DFT results

With r²SCAN, we obtain for S substituting for Sc at the coincidence interface of Al$_3$Sc(111) with N-terminated wurtzite AlN(000-1) (solute coverage 1 atom per 1.16 nm², 4:13 coincidence cell, 13.9° rotation, AlN strained 3.2% and 3.2%) (remark: not checked against measurements; an idealized interface, with no sites tried inside the AlN; the solute relaxes over 1 Å off that site) a segregation energy from a substitutional site in bulk Al3Sc (negative if bound) (most stable site) of -2.57 eV.